formula	symmetry	system	functional	remark	result
rock-salt HfC	Fm-3m	-	DFT-r2SCAN	-	density of electronic states g(E) within roughly 0.2 eV on either side of the Fermi level 0.121 states/eV per atom; unscreened plasma energy averaged over polarisation directions 3.676 eV; direction-averaged resistivity scaling figure of merit (ρ$_{0λ}$) 27.95 10⁻¹⁶ Ω m²
Hf$_2$CO	P$\bar{3}$m1	constrained to the Hf$_2$CN lattice	DFT-PBE	-	density of electronic states g(E) within roughly 0.2 eV on either side of the Fermi level 0.245 states/eV per atom; average band velocity magnitude at E$_F$ 3.925 10⁵ m/s
alpha-Hf	-	under 4.5 GPa	MS2	-	density of electronic states g(E) within roughly 0.2 eV on either side of the Fermi level 0.723 states/eV per atom; average band velocity magnitude at E$_F$ 3.849 10⁵ m/s
CdI2-type PdTe$_2$	-	under 2 GPa	SCAN	-	density of electronic states g(E) within roughly 0.2 eV on either side of the Fermi level 0.458 states/eV per atom; average band velocity magnitude at E$_F$ 7.379 10⁵ m/s
Ir2RhPt	I4/mmm	-	WC+SOC	-	density of electronic states g(E) within roughly 0.2 eV on either side of the Fermi level 1.241 states/eV per atom; average band velocity magnitude at E$_F$ 3.994 10⁵ m/s
Nb$_2$SC MAX phase	-	-	DFT-PBEsol	-	density of electronic states g(E) within roughly 0.2 eV on either side of the Fermi level 0.410 states/eV per atom
InAlNSb	P3m1	-	DFT-r2SCAN	doubtful	density of electronic states g(E) within roughly 0.2 eV on either side of the Fermi level 0.158 states/eV per atom; average band velocity magnitude at E$_F$ 5.800 10⁵ m/s
Au	-	-	LDA (VWN)+SOC	-	density of electronic states g(E) within roughly 0.2 eV on either side of the Fermi level 0.295 states/eV per atom; average band velocity magnitude at E$_F$ 12.83 10⁵ m/s
TiRuCN	P3m1	-	WC	-	density of electronic states g(E) within roughly 0.2 eV on either side of the Fermi level 0.473 states/eV per atom; average band velocity magnitude at E$_F$ 2.973 10⁵ m/s
Li-Rh-In compound Li$_2$RhIn	F$\bar{4}$3m	-	SCAN	-	density of electronic states g(E) within roughly 0.2 eV on either side of the Fermi level 0.334 states/eV per atom; average band velocity magnitude at E$_F$ 8.021 10⁵ m/s
TiCu2In	Fm-3m	on the lattice of TiCu2Al	WC	-	density of electronic states g(E) within roughly 0.2 eV on either side of the Fermi level 0.425 states/eV per atom; average band velocity magnitude at E$_F$ 4.906 10⁵ m/s
TaSiN$_2$	P3m1	-	r²SCAN+D3(BJ)-ATM	-	density of electronic states g(E) within roughly 0.2 eV on either side of the Fermi level 0.664 states/eV per atom; average band velocity magnitude at E$_F$ 2.110 10⁵ m/s; unscreened plasma energy averaged over polarisation directions 3.138 eV; ω$_p$ (basal plane) 3.722 eV; intraband plasma energy for polarisation parallel to the c axis 1.352 eV; direction-averaged resistivity scaling figure of merit (ρ$_{0λ}$) 12.14 10⁻¹⁶ Ω m²